Computed values

compound & case & method & remark & result \\
\hline
bare m-HfO$_2$(001) surface & Cl atom (bonded to Si, and to 2 Hf of the surface; one of 2 alike) of intact adsorbed Si2Cl6, coverage 0.95 per nm² & PBEsol ΔSCF on r²SCAN+rVV10 geometries & its lab check passed, but had no case like this; the surface is metastable, as it has a lower form; at best metastable, as a reacted form is lower & binding energy E$_b$ of the chlorine 2p3/2 level with respect to the vacuum level of the surface without adsorbates (calibrated to one measured line) 204.75 eV \\
bare Co(0001) & Cl atom (in Cl4W; bonded to W, and to Co of the surface; one of 3 alike) of the adsorbed product of the step WCl5 → WCl4* + Cl*, coverage 1.19 per nm² & RPBE ΔSCF on r²SCAN+rVV10 geometries & its lab check passed, but had no case like this; the program warned about the relaxation's electronic state; the product may have lower forms & Cl 2p3/2 binding energy (referenced to the Fermi level, calibrated to one measured line) 198.70 eV \\
OH/H-terminated Ge(100)-(2×1) (one of each per dimer, all OH on the same side of the dimer row) & Cl atom (in ClF, which has no bond to the surface; bonded to F) of reacted ClF3 (split into ClF (with no bond to the surface) and 2 × F (on Ge)), coverage 0.78 per nm² & r²SCAN ΔSCF on r²SCAN+rVV10 geometries & other products may be lower; less sure, as electrons probably drifted into a level that the hole pulls down; a charge-transfer final state, so the main line may lie higher & binding energy E$_b$ of the chlorine 2p3/2 level with respect to the vacuum level of the surface without adsorbates (calibrated to one measured line) 204.22 eV \\
hydroxylated monoclinic ZrO2(-111), with 4.5 bridging OH per nm² & Cl atom (in Cl4Ta; bonded to Ta, and to Zr of the surface; accepting an H bond from O; Cl-Ta 2.47 Å, Cl-surface Zr 2.68 Å) of the adsorbed product of the step O-H* + TaCl5 → O-TaCl4* + HCl, coverage 0.75 per nm² & r²SCAN ΔSCF on r²SCAN+rVV10 geometries & its lab check passed, but had no case like this; the product may have lower forms & binding energy E$_b$ of the chlorine 2p3/2 level with respect to the vacuum level of the surface without adsorbates (calibrated to one measured line) 203.68 eV \\